First-principles data

PtGe2(010) on InGaZnO4(11-20) was studied in r2SCAN+rVV10 (remark: this method failed a lab check: work of separation), where its work of separation equals 1.52 J/m². Within HSE06, O interstitial at the NiSi/Si interface with NiSi(001) ∥ Si(001) (1.12×10¹⁴/cm²) (remark: another sort of site lies lower; an idealized interface; the same calculation in r2SCAN failed its lab check) is found to have a shift of the electron barrier (doped less clean) of 0.00 eV.